First-principles data

At the r²SCAN+rVV10 level, the band of the rock of CH3 bonded to Al and Mo (mixed with the rock of CH3 bonded to Al; the lower in wavenumber of 2 such; one mode per cell) at the reacting site after the step AlMe3 → AlMe2* + Me* on clean Mo(110) (A_cell = 1.1 nm²) (remark: such values missed their lab check in r2SCAN+rVV10; the product may have lower forms) shows a harmonic frequency of 576 cm-1.
According to RPBE on rescaled r²SCAN geometries, carbon trapped by the titanium vacancy in TiCo (Pm-3m) (C next to 2 Co and 4 Ti, one Co atom moved from its own site to a site of Ti, including the vacancy's formation, C taken from diamond, removed Ti referred to the pure element) (remark: not checked against measurements; run without spin, though r2SCAN and PBEsol would make the crystal ferromagnetic; the whole cell distorts, so it may depend much on the cell's size; the whole cell distorts around the lone vacancy, so it may depend much on the cell's size; a site further from the vacancy may bind it more) has a solution energy without ZPE correction of 0.51 eV.
At the ωB97M-V/SMD//B3LYP-D4 level, the first intermediate in the aqueous cleavage of the Si-Si bond of SiHF-Si on an edge of a ten-atom cage cut from silicon and capped with H, as on a (100) face (a cluster model of silicon) by OH⁻ with N(CH3)4⁺ (3 further explicit waters, etchant at 1 mol/L, its parts already together, associative path; at this point: adduct) shows a Wiberg bond index (WBI) for the Si-Si bond to the departing group of 0.93, an IAO partial charge of the central Si of 0.79 e, an IAO charge on the leaving Si of 0.00 e and a Si–O Wiberg index for the newly created bond of 0.53.
At the r2SCAN level, an In atom (bonded to 5 O; 3.53 Å from the defect) at an O vacancy (charge +2; the missing O was bonded to 3 In and 1 Zn; nearest metals Zn at 2.2 Å, In at 2.4 Å, In at 2.5 Å, In at 2.6 Å and In at 3.0 Å) in amorphous InGaZnO_x (In/Ga/Zn molar ratio 5/1/3) (remark: not checked against measurements; a learned potential made the glass; without the cell's charged background, about 0.2 eV higher per unit of positive charge; with the core hole its sign may differ) shows an initial-state In 1s core-level binding energy shift relative to the In average in the defect-free film of 0.23 eV and a defect-induced initial-state shift in the In 1s binding energy of the same atom of 0.37 eV.
At the PBEsol on rescaled r²SCAN geometries level, cleavage along a (0001) plane doped with Al at Ru sites in Ru (P63/mmc) (7.9 Al atoms/nm² (1 per 2 primitive surface cells), charge-neutral supercell, cleaved between atomic layers 2.13 Å apart) (remark: the same calculation in r2SCAN missed its lab check; may be of another magnetic state) shows a relaxed ΔW_sep per Al atom (bulk-to-surface E_seg, negative if embrittling) of -0.88 eV and a relative change in relaxed cleavage energy compared with the pristine crystal of -18.4 %.
At the PBEsol on HSE06 geometries level, Si on the Ge site next to Y on the Ge site in quartz-type GeO2 (charge 0, spin 1/2, about C1 symmetry, nucleus: O with 1 Ge at 1.70 Å and 1 Y at 2.08 Å, 2.87 Å from the atom with the most spin) (remark: a lower, rearranged state exists) shows a Fermi contact hyperfine coupling a_iso of ¹⁷O of -9.12 MHz, a ¹⁷O dipolar hyperfine coupling T (A∥ = a_iso + 2T) of -21.8 MHz, a CQ(¹⁷O) of -4.88 MHz and a N↑ − N↓ in the atom's Voronoi cell of 0.145 electrons.
At the r²SCAN with HSE06 band edges level, interstitial Si in luzonite Ga3AlAs4 (P-43m) (an ordered alloy) (remark: a lower state may be missing) shows a zero-phonon line for electron capture in charge state +1 of 0.95 eV.
At the LAK on r²SCAN geometries level, an In atom (neighbours O at 2.06, 2.09, 2.13, 2.16 and 2.23 Å; nearest metal In at 3.20 Å; 2.72 Å from the defect) at interstitial H (charge +1; as a hydroxyl; nearest metals In at 2.7 Å, In at 2.7 Å, In at 2.7 Å, In at 3.2 Å and In at 3.2 Å) in amorphous InGaZnO_x (In/Ga/Zn molar ratio 10/1/1) (remark: such values missed their lab check, which had only other elements; a learned potential made the glass; the structure isn't a minimum in HSE06; the sign means little, as η is near 1) shows a C_Q (e²qQ/h) of ¹¹⁵In of -189 MHz and an electric field gradient asymmetry parameter of 0.97.
According to r²SCAN+rVV10, a lone Sb ad-atom directly on AlN(10-10), with no layer in between (remark: this method missed its lab check on barriers) has a hopping barrier along the easiest diffusion direction of 0.657 eV.
According to PBEsol ΔSCF on r²SCAN+rVV10 geometries, a surface O atom (bonded to H and 2 Zr, and to Zr of the adsorbate; level with the adsorbate-free surface's top heavy atom) beside the adsorbed product of the step O-H* + ZrCp(NMe2)3 → O-Zr(C5H5)(NMe2)2* + HNMe2 on hydroxylated (001) surface of monoclinic ZrO2 with 7.5 bridging OH groups per nm² (adsorbed at an areal density of 0.93/nm²) (remark: its lab check passed, but had no case like this; the product may have lower forms) has an O 1s binding energy (referenced to the vacuum level of the adsorbate-free surface, calibrated to one measured line) of 536.95 eV and an O 1s core-level shift with respect to the substrate line of 1.82 eV.
According to r²SCAN+rVV10 on rev-vdW-DF2 geometries, an ordered monolayer of the carboxylic acid C7HF5O2 (R-COOH → RCOO* + H*, R = pentafluorophenyl, H* on a surface anion) on bare α-Al2O3(0001) (remark: this kind of calculation missed its lab check; at one density or more, a surface atom has sunk, which raises the work function, and another form may be as low) has a SAM packing density with the lowest energy per adsorbate (2.04 vs 2.56 vs 3.41) of 2.04 molecules/nm².
At the r²SCAN+rVV10 level, single Sr atom on unsupported 1H-phase WS2 monolayer with a pore left by removing one W and its full shell of six S (where the atom settles on the sheet) shows a net Bader charge of Sr of 1.52 e, a Sr magnetic moment (Hirshfeld) of 0.00 Bohr magnetons, a spin moment of the whole cell (N↑ − N↓) of 0.0 Bohr magnetons, a shortest strontium–sulfur distance of 3.17 Å and a shortest strontium–tungsten distance of 3.67 Å.
According to HSE06 on r²SCAN geometries, a Zn atom (bonded to 4 O; 2.49 Å from the defect) (the lower in coupling of 2 such) at interstitial H (charge +1; as a hydroxyl; nearest metals Zn at 2.4 Å, Zn at 2.5 Å, Zn at 2.5 Å, Ga at 3.0 Å and Zn at 3.0 Å) in amorphous Ga-Zn-O with Ga:Zn = 1:1 (remark: such values missed their lab check; a learned potential made the glass) has a nuclear quadrupole coupling constant C_Q of ⁶⁷Zn of -19.1 MHz.
At the G0W0@ωB97X-D3(BJ)//ωB97X-D3(BJ) level, gaseous WF4Cl2 (name: dichlorotetrafluorotungsten) (remark: not checked against measurements) shows a negative of the energy of occupied level 13 relative to vacuum, counted from the highest, degenerate levels grouped of 25.7 eV, a negative of the energy of occupied level 14 relative to vacuum, counted from the highest, degenerate levels grouped of 26.2 eV, a negative of the energy of occupied level 15 relative to vacuum, counted from the highest, degenerate levels grouped of 37.4 eV and a negative of the energy of occupied level 16 relative to vacuum, counted from the highest, degenerate levels grouped of 37.9 eV.
At the PW6B95-D3(BJ)//ωB97X-D3(BJ) level, the gas-phase proton-transfer reaction GeHI3 + HI → GeI4 + H2 (remark: the same calculation in ωB97M-V missed its lab check on activation energies) shows an enthalpy of the singlet transition state relative to the separated reactants at 298 K of 160.2 kJ mol⁻¹.
According to r²SCAN + one-dimensional multiphonon theory with HSE06 coupling, interstitial Ta in wurtzite GaN (P63mc) (N↑ − N↓ equivalent to 0 μB at q = +3 and 1 μB at q = +2) (remark: the same atoms are lower as another defect; from an extrapolated curve; other routes probably dominate; depends on where the coupling is taken; such values missed their lab check badly, and real capture can be far faster) has a direct nonradiative multiphonon electron capture cross section at T = 300 K, initial charge state +3 of 1.8e-16 cm².
At the PBEsol on r²SCAN+rVV10 geometries level, perovskite BaTiO3 with 1 Bi for Ba and 1 K for Ba in 8 formula units (lowest arrangement found, stress-free, space group Cm, pseudocubic axes a ≤ b ≤ c) (remark: not checked against measurements; functionals give different space groups) shows a site-averaged aa component of the Bi Born effective charge tensor of 4.67 e, an avg. Bi Born effective charge (BEC, bb component) of 4.67 e, a site-averaged BEC of Bi along c of 3.94 e, a site-averaged aa component of the Ti Born effective charge tensor of 6.62 e, an avg. Ti Born effective charge (BEC, bb component) of 6.62 e and a site-averaged BEC of Ti along c of 5.23 e.
At the r2SCAN level, the recoil ejection of Hf from the surface of hydroxylated monoclinic HfO2(-111) (2.3 terminal and 2.3 bridging OH per nm²) with OH replaced by Cl at 3.1 per nm² (θ = 0° kick along the outward normal to Hf, anchored by 5 Hf-O and 2 Hf-Cl bonds, 1.83 Å below the highest atom, 1.31 nm² cell, 0 K) (remark: not checked against measurements) shows an energy to remove a neutral Hf atom to infinity without relaxation of 24.49 eV.
According to r2SCAN, CeO2 (Fm-3m) (fluorite-type structure, in shear on (001) along [100], other stresses relaxed) has a volume strain εV under 1.4% applied shear strain of 0.0 %, a volume strain εV under 3.5% applied shear strain of 0.1 %, a volume strain εV under 7% applied shear strain of 0.3 %, a volume strain εV under 10.5% applied shear strain of 0.8 %, a volume strain εV under 14% applied shear strain of 1.4 % and a volume strain εV under 17.5% applied shear strain of 2.2 %.
According to r²SCAN+rVV10, a surface Ge atom (bonded to 3 Ge, and to Cl of the adsorbate; 0.5 Å below the adsorbate-free surface's top heavy atom) beside reacted Si2Cl6 (split into Cl5Si2 (on Ge) and Cl (on Ge)) on bare (100)-oriented germanium surface with asymmetric dimers in a primitive (2×2) pattern (adsorbed at an areal density of 0.78/nm²) (remark: other products may be lower) has a shortest Ge–Ge bond length of 2.46 Å, a maximum Ge–Ge bond length of 2.52 Å and a Ge–Cl bond length to the adsorbate of 2.20 Å.
According to HSE06-D3(BJ)//r²SCAN+rVV10, the reaction O-SiH(OH)2* + H2O → O-Si(OH)3* + H2 (co-reactant's ligand exchange; following O-H* + SiH(NMe2)3 → O-SiH(NMe2)2* + HNMe2 and then O-SiH(NMe2)2* + H2O → O-SiH(NMe2)(OH)* + HNMe2 and then O-SiH(NMe2)(OH)* + H2O → O-SiH(OH)2* + HNMe2; the grafted Si is bonded to one O of the surface) on α-cristobalite SiO2(101) with 4.9 single silanols per nm² (1.63 nm² cell) (remark: not checked against measurements) has an adsorption energy E_ads of the reactant (negative = exothermic) of -0.74 eV, an energy of the separated products relative to the separated reactants of -0.78 eV, an energy of the separated products relative to the separated reactants for the best site identified of -0.92 eV, an energy of the adsorbed products relative to the separated reactants, prior to desorption of -0.90 eV and an energy change on desorption of the product molecule (adsorbed → gas) of 0.12 eV.
According to HISS, an O vacancy holding one H in amorphous In-Mg oxide (In:Mg = 5:1) (Fermi level at the conduction band minimum, against ½O2 and ½H2) (remark: a learned potential made the glass; not checked against measurements) has a standard deviation of the defect formation energy across sites (q = +1) of 0.35 eV.
At the PBEsol level, the band of the symmetric Si-O stretch of O bonded to Ga and Si (mixed with the bend of OH bonded to Ga and In; Ga-O stretch of O bonded to Ga and Si; one mode per cell) at the reacting site after the step O-H* + O-SiH3* → (O)2SiH2* + H2 (earlier: SiH3(NiPr2) binds at O-H and loses NiPr2 as HNiPr2) on amorphous InGaZnO4 with 6.9 OH/nm² (A_cell = 1.2 nm²) (remark: one small patch, and a learned potential made the glass; the product may have lower forms) shows a mean bond distance of the stretching bonds of 1.639 Å.
At the rev-vdW-DF2 level, a parallel bilayer of CdCl2 on GaSe in AbbA AbC stacking (stacking order: bottom → top, anions: uppercase, in-plane lattices: strained to match) (remark: not checked against measurements; sensitive to the choice of valence shells) shows an E_rel vs. AbbA BcA stacking of 58.36 meV per unit cell and an interlayer distance between facing atomic planes of 3.738 Å.